Calculated properties

compound & symmetry & system & functional & result & experimental value \\
\hline
rocksalt rubidium bromide & - & - & r²SCAN & formation energy -2.09 eV/atom & formation enthalpy = -394.6 kJ/mol (cubic, 298 K) \\
monoclinic Ge3Si5C4 & Pm & +1.6% biaxial strain in the (100) plane & PET-OMAD-S (machine-learned potential) & volume 13.6 Å³ per atom & - \\